DFT results

| crystal | symmetry | system | experiment | functional | calculated bandgap energy [eV] |
|---|---|---|---|---|---|
| Pb5ZnS5Te | #8 | - | - | r2SCAN0 | 2.34 |
| Sn2CSi | #160 | - | - | optB86b-vdW | 0.00 |
| ZrRhSb | #216 | (110) in-plane biaxial strain of +1.5% | - | r2SCAN | 1.13 |
| Cs2Sr2PAs | P4mm | - | - | sX-LDA | 1.25 |
| digallium trisulfide | #44 | (001) in-plane biaxial strain of -0.5% | unstrained Ga2S3 (Cc): band gap = 3.2 eV | HSE06 | 2.65 |
| Sn4AsSbBr2 | #10 | - | - | HSE06 | 0.00 |
| RbInO2 | #160 | - | - | r2SCAN0 | 4.75 |
| manganic fluoride | #167 | constrained to the CoF3 lattice | - | TM | 0.00 |
| TiSiC2 | P3m1 | at 9 GPa | - | N12 | 0.91 |
| W3MoS3Se5 | P3m1 | at 3 GPa | - | LDA | 0.30 |
| Sr2SbBr | #141 | - | - | PBEsol | 0.74 |
| NaInCl4 | I-4 | - | - | HSE06 | 5.15 |
| CdZn4O5 | #160 | - | - | TPSSh | 1.03 |
| Nb2O2IBr3 | #1 | +1% uniaxial strain parallel to [010] | - | HSE06+D3(BJ) | 1.73 |
| Nb2PtAl3 | #65 | (001) in-plane biaxial strain of -1% | - | HSE06 | 0.00 |
| B20 PdGa | - | - | - | HSE06 | 0.00 |